crystal, system, functional, remark, harmonic wavenumber [cm-1], harmonic wavenumber with D in place of H [cm-1]
Q³ α-cristobalite SiO2(101) surface (4.9 SiOH nm⁻²), "band of the torsion of OH bonded to Si (mixed with the torsion of OH bonded to Ge; one mode per cell) at the reacting site before the step Ge-O-H* + Hf(NMe2)4 → Ge-O-Hf(NMe2)3* + HNMe2 (earlier: GeCl4 binds at O-H and loses Cl as HCl, then H2O replaces the grafted group's Cl with OH, releasing HCl (three times)), 1.6 nm² cell", r2SCAN+rVV10, "such values missed their lab check in r2SCAN+rVV10; less sure, as it couples to atoms that were held", 515, 386